DFT results

When a C atom (bonded to 3 C at 1.57 to 1.58 Å; 0.0 Å from the defect's centre; 1.1 Å into the 4H-SiC from the interface at the Si face (0001) of 4H-SiC) at a C dangling bond (backed by three C, a C on a Si site of the top layer) (charge 0; spin moment 1 μB; 1.1 Å into the 4H-SiC from the interface at the Si face (0001) of 4H-SiC) in a stack of 4H-SiC with SiO2 films on its polar faces (model 4) is calculated with HSE (remark: one small model of the interface), the ground-state IAO charge of C is 0.01 e.